First-principles data

compound & space group & system & theory & remark & result \\
\hline
monoclinic GaInO$_4$Zn & P2/m & complex formed by H in an interstitial position and the O self-interstitial, with its cations ordered, net spin 1 μB at charge +2 and 0 μB at charge +1, in a metastable form at charge +1 & DFT-HSE06 & the pair isn't bound at some charges; from an extrapolated curve; such values missed their lab check & relaxation energy in charge state +2, from the equilibrium geometry of charge state +1 1.24 eV \\
gaseous dicarbonyl(cyclopentadienyl)(ethyl)ruthenium (RuCpEt(CO)2) & - & C atom (bonded to H, 2 C and Ru; one of 5 alike), isolated molecule & HSE06 ΔSCF on r²SCAN+rVV10 geometries & its lab check passed, but lacked some of these elements & carbon 1s ionisation energy referred to the vacuum level and calibrated against one measured line 290.84 eV; C 1s chemical shift referenced to the carbon atom bonded to 4 H in the free CH$_4$ molecule 0.00 eV \\
gas-phase reaction Al(Me-amd)I2 → Al(Me-amd)I + I & - & Me-amd: N,N'-dimethylacetamidinate & RPBE//PBE0-D3(BJ) & not checked against measurements & ΔH$_r$(T = 298 K) 313.2 kJ mol⁻¹ \\
amorphous MoO$_3$ with an OH density of 4.1 nm⁻², as a model of native Mo oxide & - & MoCl5 adsorbed on a full inhibitor layer of aniline (bound by aniline + OH* → C6H6N* + H2O; 2.7 per nm²), 1.46 nm² cell & rev-vdW-DF2//r²SCAN+rVV10 & not checked against measurements; one patch of a glass that a learned potential made & adsorption energy for molecular (undissociated) adsorption, negative if favourable -1.04 eV \\
adsorbed Al(CH$_3$) on the (111) surface of iridium & - & 1.03 nm² cell & optB88-vdW//rev-vdW-DF2 & not checked against measurements; at best metastable in rev-vdW-DF2; a forced packing, past saturation & average formation energy per adsorbate with respect to solid Al, CH$_4$ gas and H$_2$ gas, 12.6 adsorbates/nm² -0.25 eV \\
GaN & - & Cu on the Ga site, charge 0, spin 1, about Cs symmetry, nucleus: Ga with 4 N at 1.94 to 1.96 Å, 3.19 Å from the atom with the most spin, mean of 2 alike & DD-PBE0 on HSE06 geometries & the isotropic part lacks core polarization & ⁶⁹Ga isotropic hyperfine coupling -21.7 MHz; axial hyperfine coupling constant b of ⁶⁹Ga (with A∥ = a + 2b) 0.91 MHz \\
Ir_3/(2×2)-O/Ru(0001) (θ_O = 0.25 ML, O at hcp sites) & - & lowest form found, including any reaction with the surface & DFT-PBEsol & the same calculation in r2SCAN+rVV10 missed its lab check; it reacts with the surface, and a lower structure may well be missing & cluster binding energy per atom vs. separated adatoms on the surface (positive = bound) 1.21 eV; ΔE per atom relative to bulk metal 1.42 eV; cohesive energy per atom of the adsorbed cluster, including its bonding to the surface, vs. free atoms (positive = bound) 6.95 eV \\
wz-GaN with a cation-site Nd concentration of 16.7% & - & stress-free, one quasi-random Ga40Nd8N48 cell & DFT (LDA) & not checked against measurements & k_t² 3.5 % \\